Q: What does isotropic Eliashberg theory in PBEsol give for trigonal PtBi2 (platinum dibismuthide) [P-3m1, No. 164]?
A: The superconducting critical temperature Tc from the isotropic Eliashberg equations is 3.7 K.
Measurements on PtBi2 (phase not stated) find a superconducting temperature of 0.155 K.

Q: What does r²SCAN give for rhombohedral NaLaMgTeO6 [R3, No. 146]?
A: The magnetic moment is 0.00 Bohr magnetons per atom.